Simulation summary

Q: What does HSE give for interstitial Ga near the interface of amorphous SiO2 on amorphous InGaZnO4 (model 2) (7.0 Å into the amorphous InGaZnO4 from interface 2, bonded to 4 O at charge +3) (remark: one site in one model; shallow levels aren't counted; includes a wider rearrangement of the stack; the defect moves or rebonds away from this site)?
A: The stable charge state across the a-InGaZnO4 band gap is 3 e.